Crystal  System  Theory  d_min(H_ads···S_surf), nonbonded [angstrom]  Largest Δd(Hf-N) on adsorption [angstrom]  Largest Δd(C-H) on adsorption [angstrom]
Hf(NEtMe)4 adsorbed on a free monolayer of MoS2  coverage 0.72 per nm², intact  r²SCAN+rVV10  2.73  0.018  0.010